orthorhombic Nb2 O8 Ti1 W1 (Cmmm, orthorhombic), (010) face, d_slab = 6.9 Å; PET-OMat-S (machine-learned potential); specific surface energy 0.65 J m-2
monoclinic ordered PbSnTe1.25Se0.75 (Cm, monoclinic); PET-OMAD-S (machine-learned potential) (remark: doubtful: it includes the strain energy of another functional's geometry); enthalpy of mixing ΔH_mix from the P21/m end members PbSnSe2 and PbSnTe2 40.53 meV per atom
trigonal Ge2 Ta1 (P3_212, trigonal), In dopant on a Ge site, 1/18 substitution; DFT (PBEsol); density of states within about 0.4 eV of the Fermi energy 0.321 states/eV per atom
B4P3Sb (Amm2), neutral F interstitial, 64-atom cell, from the pure elements; HSE06 hybrid DFT (remark: doubtful: it includes the strain energy of another functional's geometry); formation enthalpy 1.00 eV
Mg5Zn3O8 (Pm), neutral O vacancy (site 4 of 8), 32-atom cell, from the pure elements; MACE-MPA-0 (machine-learned potential); formation enthalpy 5.96 eV
monoclinic Co1 Cu7 Pt4 (P2/m, monoclinic); PBEsol+DMFT; largest persistent d-electron local moment in the paramagnet 1.498 μ_B; maximum instantaneous local moment of a d shell 1.837 μ_B; quasiparticle mass enhancement 2.057
monoclinic Ca2 Ge1 Rh1 Sn1 (C2/m, monoclinic), (010) face, d_slab = 8.8 Å; DFT (PBEsol); specific surface energy 1.07 J m-2
tetragonal Al6 Mo1 Zr1 (P4/mmm, tetragonal), Y dopant on a Zr site, 1/4 substitution; HSE06 hybrid DFT; substitutional energy 1.15 eV